DFT results

Calculations on a sheet of Ru3Se4 with DFT (PBEsol) yield a mean distance to the nearest neighbour of 2.434 Å, a height between the outermost atoms of 10.68 Å, a lattice constant a of 3.184 Å and a mean distance from the Ru site to its first shell of neighbours of 2.813 Å.
Calculations on HfNb3C2N2 (space group P-6m2) (on the lattice of TiNb3C2N2) with DFT (PBE) yield a mean distance to the nearest neighbour of 2.194 Å and a mean distance from the Hf site to its 6 nearest neighbours of 2.210 Å.